[WC] SnSi2Ge3 in Cmc21, #36 (remark: doubtful: it includes the strain energy of another functional's geometry): formation energy from the elements = 0.1 eV/atom
[DFT-r2SCAN] CoVO4 in C2/m, #12: formation energy from the elements = -2.0 eV/atom
[DFT-r2SCAN] ScTiAg4 in P4/mmm: formation energy from the elements = -0.1 eV/atom
[BEEF-vdW] Ta2MoWSe8 in Pm, #6 (remark: doubtful: it includes the strain energy of another functional's geometry): formation energy from the elements = -0.6 eV/atom
[PET-OMat-S (machine-learned potential)] HfTe4 in P4/mcc, #124: formation energy from the elements = -0.5 eV/atom
[DFT-r2SCAN] Ta3WMo2 in P4/mmm, #123: formation energy from the elements = -0.2 eV/atom
[optB88-vdW] W3Mo2S7Se3 in Cm, sheet, 1 layer: formation energy from the elements = -0.9 eV/atom
[MACE-MPA-0 (machine-learned potential)] Mn5Si in P4/mmm, #123: formation energy from the elements = -0.2 eV/atom